Crystal & Space group & System & Functional & Result & measured \\
\hline
Ga3P2Sb & Imm2 & - & PBEsol & ρ 4.813 g/cm³; mean distance to the closest neighbouring atom 2.397 Å; unit-cell edge length a 4.000 Å; lattice parameter b 11.99 Å; c-axis length 5.653 Å; average distance from the Ga site to its 4 nearest neighbors 2.453 Å & - \\
CsCl-type BeNi & - & - & PBEsol & ρ 6.517 g/cm³; mean distance to the closest neighbouring atom 2.238 Å; unit-cell edge length a 2.584 Å; average distance from the Be site to its 8 nearest neighbors 2.238 Å & density = 6.252 g/cm³ (X-ray density), a = 2.62 Å (CsCl type, 298 K) \\
NbTa & P4/nmm & - & PBEsol & ρ 12.94 g/cm³; mean distance to the closest neighbouring atom 2.832 Å; unit-cell edge length a 3.273 Å; c-axis length 6.563 Å; average distance from the Nb site to its 8 nearest neighbors 2.832 Å & - \\
cubic Mg2Si & - & -0.5% (110) biaxial strain & r2SCAN & ρ 2.027 g/cm³; mean distance to the closest neighbouring atom 2.727 Å; distance from magnesium to the closest atom in its first coordination shell 2.727 Å; longest Mg bond length in the first coordination shell 2.738 Å; strain perpendicular to the (110) plane 0.194 % & unstrained Mg2Si (fluorite, Fm-3m): density = 1.94 g/cm³ (293 K) \\
CsCl-type MgY & - & - & PBEsol & ρ 3.545 g/cm³; mean distance to the closest neighbouring atom 3.254 Å; unit-cell edge length a 3.757 Å; average distance from the Mg site to its 8 nearest neighbors 3.254 Å & a = 3.79 Å (CsCl type, 298 K) \\
B3PAsSb & Imm2 & - & PBEsol & ρ 5.060 g/cm³; mean distance to the closest neighbouring atom 2.063 Å; unit-cell edge length a 3.416 Å; lattice parameter b 3.420 Å; c-axis length 14.61 Å; average distance from the B site to its 4 nearest neighbors 2.101 Å & - \\
zinc-blende CdSe & F-43m & +2.4% (001) biaxial strain & PBEsol & ρ 5.566 g/cm³; mean distance to the closest neighbouring atom 2.649 Å; distance from selenium to the closest atom in its first coordination shell 2.649 Å; longest Se bond length in the first coordination shell 2.649 Å; strain perpendicular to the (001) plane -3.583 % & unstrained CdSe (zincblende, F-43m): density = 5.74 g/cm³ (300 K) \\
B2 GaRu & - & +2% (110) biaxial strain & PBEsol & ρ 10.37 g/cm³; mean distance to the closest neighbouring atom 2.579 Å; distance from gallium to the closest atom in its first coordination shell 2.579 Å; longest Ga bond length in the first coordination shell 2.641 Å; strain perpendicular to the (110) plane -1.580 % & - \\